Al2B2N3Sb (space group No. 156) | PBE+D3(BJ) | density 4.502 g/cm³ | mean distance to the nearest neighbour 1.792 Å | lattice constant a 2.836 Å | lattice constant c 12.68 Å | mean distance from the Sb site to its first shell of neighbours 2.704 Å
Re2VTa (space group No. 10) | DFT (PBE) | density 16.38 g/cm³ | mean distance to the nearest neighbour 2.675 Å | lattice constant a 2.736 Å | lattice constant b 4.379 Å | lattice constant c 5.182 Å | β of the conventional cell 99.44 °